Calculated properties

arsenopyrite-type FeAsTe | DD-r²SCANH with spin-orbit coupling | calculated band gap E_g 1.2 eV
Al(111)/Cu2O(111) contact | r²SCAN+rVV10 with HSE06 band edges (remark: this method failed a lab check: a barrier's change between two metals on one substrate) | Schottky barrier height for electrons 0.918 eV | Schottky barrier height for holes 1.03 eV
P213 CoSi(100) on I23 Bi12SiO20(100) | r²SCAN+rVV10 with HSE06 band edges (remark: this method failed a lab check: a barrier's change between two metals on one substrate) | Schottky barrier height for electrons 0.899 eV | Schottky barrier height for holes 2.47 eV
film of BeSiN2(100) on monoclinic Ga2O3(100) | r²SCAN+rVV10 with HSE06 band edges | band offset VBM(BeSiN2) − VBM(Ga2O3) 1.32 eV | band offset CBM(BeSiN2) − CBM(Ga2O3) 3.66 eV
Cu3SiTe4 (space group I-42m, no. 121) | r²SCAN+rVV10 | ρ 5.99 g/cc | E_compound − E_competing phases -9 meV per atom | cohesive energy 3.52 eV per atom | electronic DOS g(E_F) 0.48 per eV per atom
Sc4ZrO (space group C2/m, no. 12) | r²SCAN | magnetization M 0.0 μB/atom
film of GaAs(110) on NaInSe2(10-14) | r²SCAN+rVV10 with HSE06 band edges | band offset VBM(GaAs) − VBM(NaInSe2) 1.61 eV | band offset CBM(GaAs) − CBM(NaInSe2) 1.13 eV
(011)-oriented SrGa2As2O7 surface (space group Pnma, no. 62) | r²SCAN | specific surface energy 0.6 J/m2